Simulation summary

According to r2SCAN+rVV10//rev-vdW-DF2, the reaction CF4* → CF3* + F* on Ru(0001) (remark: not checked against measurements) has a ΔE_r (each adsorbed species calculated separately) of -0.81 eV.

At the r2SCAN+rVV10 level, the reaction C5H9O2* + H* → tBuCOOH at a full inhibitor layer of pivalic acid (bound by tBuCOOH + NH2* → C5H9O2* + NH3; 3.4 per nm²) on amorphous Si3N4 film surface with NH2 and NH site densities of 4.3 and 4.3 nm⁻², respectively (1.16 nm² cell) (remark: this method missed its lab check on layers' densities and losses; its edge-sharing tetrahedra may be unusually reactive; one patch of a glass that a learned potential made; the slab has a lower form) shows a reaction energy ΔE, products in the adsorbed state of 1.65 eV, a reaction energy ΔE, products fully separated of 3.91 eV and a ΔE_des (gaseous product) of 2.25 eV.

According to optB88-vdW//rev-vdW-DF2, the decomposition of surface-bound SiFCH3 to surface-bound SiCH3 and fluorine adatom on Mo(110) (remark: not checked against measurements) has a ΔE_r (each adsorbed species calculated separately) of -0.58 eV.

According to RPBE//rev-vdW-DF2, the decomposition of surface-bound BH2Cl to surface-bound BH2 and chlorine adatom on Cu(111) (remark: not checked against measurements) has a ΔE_r (each adsorbed species calculated separately) of 0.16 eV.

At the RPBE//rev-vdW-DF2 level, the CH3CH(CH2)NC* + O* → CH3C(CH2)NC* + OH* step on the (111) surface of Ni (remark: not checked against measurements) shows a ΔE_r (each adsorbed species calculated separately) of 0.19 eV.

According to r2SCAN+rVV10//rev-vdW-DF2, *Al(CH3)Cl → *Al(CH3) + *Cl on Al3Ta(110) (Al-terminated) (remark: this method puts whole depositions too far uphill) has a ΔE_r (each adsorbed species calculated separately) of 0.54 eV.

At the r2SCAN+rVV10//rev-vdW-DF2 level, the reaction Al(Me-amd)(C2H5)* → Al(Me-amd)* + C2H5* on Al-terminated RuAl(100) (Me-amd: N,N'-dimethylacetamidinate) (remark: this method puts whole depositions too far uphill) shows a ΔE_r (each adsorbed species calculated separately) of 0.48 eV.

According to optB88-vdW//r2SCAN+rVV10, the reaction O-H* + MoO2Cl2 → O-MoO2Cl* + HCl at a full inhibitor layer of aniline (bound by aniline + OH* → C6H6N* + H2O; 4.2 per nm²) on a-HfO2 (6.7 OH/nm²) (1.19 nm² cell) (remark: not checked against measurements; one patch of a glass that a learned potential made) has a reaction energy to the fully separated products, referenced to the separated reactants of 0.05 eV.